Computed values

According to r²SCAN, ordered Nb2Sn0.5Ge0.5B (P-6m2, hexagonal) has a reflectance (450 nm) of 50 %, a reflectance (550 nm) of 46 %, a reflectance (633 nm) of 44 % and a reflectance (650 nm) of 45 %.

At the r²SCAN level, Zr4RhPd (Cmmm, orthorhombic) shows a reflectance (450 nm) of 57 %, a reflectance (550 nm) of 61 %, a reflectance (633 nm) of 63 % and a reflectance (650 nm) of 64 %.

According to r²SCAN, BaIn (I4/mmm, tetragonal) has a reflectance (450 nm) of 44 %, a reflectance (550 nm) of 45 %, a reflectance (633 nm) of 55 % and a reflectance (650 nm) of 56 %.

At the r2SCAN+rVV10 level, ScTe3 (Cmcm) shows a reflectance (450 nm) of 50 %, a reflectance (550 nm) of 51 %, a reflectance (633 nm) of 52 % and a reflectance (650 nm) of 52 %.

According to r2SCAN+rVV10, ordered Ba2.5Sr0.5As2 (Immm, orthorhombic) has a reflectance (450 nm) of 35 %, a reflectance (550 nm) of 34 %, a reflectance (633 nm) of 31 % and a reflectance (650 nm) of 31 %.

According to r²SCAN, LaMgPt (Pnma, orthorhombic) has a reflectance (450 nm) of 47 %, a reflectance (550 nm) of 55 %, a reflectance (633 nm) of 55 % and a reflectance (650 nm) of 55 %.

According to r²SCAN, IrGa2Al6 (P-62m, hexagonal) has a reflectance (450 nm) of 67 %, a reflectance (550 nm) of 67 %, a reflectance (633 nm) of 65 % and a reflectance (650 nm) of 64 %.

According to r2SCAN+rVV10, SrIrGe (P4/nmm, tetragonal) has a reflectance (450 nm) of 31 %, a reflectance (550 nm) of 42 %, a reflectance (633 nm) of 44 % and a reflectance (650 nm) of 43 %.